Simulation summary

solid Re(C5H4I)(CO)3 (C5H4I has SMILES Ic1cc[cH-]c1), molecular crystal, space group P212121, 4 formula units per primitive cell / rev-vdW-DF2 / mean Re-C bond length 2.170 Å / shortest intermolecular I-O contact 3.19 Å / shortest intermolecular O-H contact 2.39 Å / shortest intermolecular C-H contact 2.83 Å / shortest intermolecular Re-C contact 4.17 Å